amorphous HfO2 surface at a coverage of 6.7 OH per nm², surface Hf atom (bonded to 6 O, and to O of the adsorbate; 3.2 Å below the adsorbate-free surface's top heavy atom) beside intact adsorbed acetylacetone (enol), coverage 0.84 per nm²; PBEsol ΔSCF on r2SCAN+rVV10 geometries (remark: its lab check passed, but had no case like this; one small patch, and a learned potential made the glass; less sure for a transition metal in a compound); EB(Hf 4f7/2) − EB(substrate Hf 4f7/2): 0.30 eV